Simulation summary

Within r2SCAN+rVV10, Ge2Nb5S10 (Cmcm) is found to have a magnetic moment of 0.0 μB per atom.
Within r2SCAN+rVV10, Mn2Ta3S6 (C2221) is found to have a formation energy of -1.1 eV per atom.
GaMnDy (P-62m) was studied in DFT-r2SCAN (remark: 4f moments left out; the magnetic order is undecided), where its largest atomic moment equals 4.09 μB, its magnetisation equals 0.29 T, its size of the spin polarisation at Fermi level equals 32 % and its lead of parallel spins over the best other order equals -183 meV per magnetic atom.
Within DFT-r2SCAN, Sn3GaPd2 (R-3m) is found to have a bulk modulus of 93 GPa.
BaO3 (P-421m) was studied in DFT-r2SCAN, where its computed least direct gap equals 2.84 eV.
Within DFT-PBEsol, LaRuSi2 (Cmcm) (compare: structure) is found to have a volume in PBEsol of 18.67 Å³ per atom and a formation energy in PBEsol of -0.853 eV per atom.
A H interstitial defect (H_i) in SnRhSb (F-43m) was studied in DFT-r2SCAN, where its binding energy of one added H atom equals -0.87 eV, its volume that one added H atom takes up equals 6.5 Å³ and its change of the cell's net moment with one H atom added equals 0.00 μB.
Within DFT-r2SCAN, the (111) surface plane of orthorhombic triiron boride (Pnma) is found to have a surface energy of 2.6 J/m².
The (113) surface plane of Ga5CoSc (P4/mmm) (NSP calculation) was studied in DFT-r2SCAN, where its surface energy equals 1.3 J/m².
Within DFT-r2SCAN, CoY3 (Pnma) is found to have a formation energy of 0.0 eV per atom.
Bi3InS6 (R3m) was studied in HSE06+D3, where its computed band gap equals 1.3 eV.
Within DFT-r2SCAN, ScZrCoAl3 (P-3m1) is found to have a density of 4.61 g/cm³, an energy above competing phases of 7 meV/atom, a cohesive energy of 4.75 eV/atom and a states at Fermi level of 0.37 per eV per atom.